[GGA-PBEsol] tetragonal KCs2OI (P4/mmm): ΔH_f = -1.31 eV per atom
[HSE] rhombohedral AgPdSrMg (R3m) (remark: doubtful: it includes the strain energy of another functional's geometry): ΔH_f = -0.49 eV per atom
[GGA-PBEsol] monoclinic Ir3RuNi2Sc6 (C2/m) (remark: doubtful: it relaxed to a cell whose proportions differ from the given one's by over 8%): ΔH_f = -0.79 eV per atom
[GGA-PBEsol] SrPbSn2O6 (Imm2): ΔH_f = -1.89 eV per atom
[PET-OMAD-S (machine-learned potential)] cubic CuRu2Ta (Fm-3m): ΔH_f = -0.09 eV per atom
[OFR2] orthorhombic Cu4CaBaSi4N2 (Cmmm): ΔH_f = -0.51 eV per atom
[PET-OMat-S (machine-learned potential)] tetragonal Pt2CaBP (I4mm): ΔH_f = -0.64 eV per atom
[GGA-PBEsol] trigonal Ti2CN4 (P-3m1): ΔH_f = -0.94 eV per atom
[r2SCAN+rVV10] MgWO4 (P21/c): ΔH_f = -2.52 eV per atom [experiment: MgWO4 (P2/c): formation enthalpy -1518 kJ/mol, or -2.622 eV/atom]
[PET-MAD-S 1.6 (machine-learned potential)] ScAgCuSi (F-43m): ΔH_f = -0.18 eV per atom
[r2SCAN+SOC] trigonal Nb3Ge2Sn (P3m1): ΔH_f = 0.44 eV per atom
[GGA-PBEsol] monoclinic Pt3TeSOSe3 (Cm) (remark: doubtful: it includes the strain energy of another functional's geometry): ΔH_f = -0.33 eV per atom
[HSE] rhombohedral Al2Ga2PN3 (R3m) (remark: doubtful: it includes the strain energy of another functional's geometry): ΔH_f = -0.70 eV per atom
[SOGGA11] trigonal Hf3S4Se2 (P3m1) (remark: doubtful: it includes the strain energy of another functional's geometry): ΔH_f = -1.54 eV per atom
[HSE] cubic AlBaNaH6 (F-43m) (remark: doubtful: it includes the strain energy of another functional's geometry): ΔH_f = -0.36 eV per atom
[PET-OMat-S (machine-learned potential)] Be2Cu (Fd-3m): ΔH_f = -0.16 eV per atom
[r²SCAN] ScIrSi (P-62m): ΔH_f = -1.19 eV per atom
[MS1] In4N2PBi (P3m1): ΔH_f = 0.22 eV per atom
[r²SCAN] orthorhombic Al4Ni2TaTi (Pmm2): ΔH_f = -0.32 eV per atom
[vdW-DF-cx] Lu2Se3 (C2/m) (remark: doubtful: it includes the strain energy of another functional's geometry): ΔH_f = -1.89 eV per atom
[rev-vdW-DF2] NaCd2GaSe2S2 (Fmm2): ΔH_f = -0.79 eV per atom
[optB88-vdW] tetragonal PbHf4Ge (I422): ΔH_f = -0.21 eV per atom
[SOGGA] trigonal ReNbSSe3 (P3m1) (remark: doubtful: it includes the strain energy of another functional's geometry): ΔH_f = -0.59 eV per atom
[optB88-vdW] K2HgGeSe4 (I-42m) (remark: doubtful: it includes the strain energy of another functional's geometry): ΔH_f = -0.72 eV per atom